PBEsol predicts that the (311) surface plane of cubic Au [Im-3m] (9.3 Å thin film) has a WF of 5.29 eV. Experiment gives Au (Fm-3m) a work function of 5.3 eV (approximate). BEEF-vdW predicts that the (10-10) surface plane of hexagonal TiNiSi [P-62m] (20.9 Å thin film) has a WF of 3.83 eV.